Calculations on ordered ZrTe0.25Se0.75 (Pmm2, No. 25) with hybrid DFT (HSE06) yield a computed band gap of 0.00 eV.